compound	system	functional	P–H distance (bond broken in the reaction) [Å]	P-H Mayer bond order (bond broken by the reaction)	ruthenium–phosphorus distance for the bond that the reaction forms [Å]	bond order (Mayer) of the Ru–P bond formed on going from reactants to products	ruthenium–hydrogen distance for the bond that the reaction forms [Å]	bond order (Mayer) of the Ru–H bond formed on going from reactants to products
pre-reaction complex of the gas-phase oxidative addition Ru(C6H6) + PH3 → RuH(C6H6)(PH2)	total spin 1	ωB97X-D3(BJ)	1.42	0.94	2.29	0.87	3.22	0.00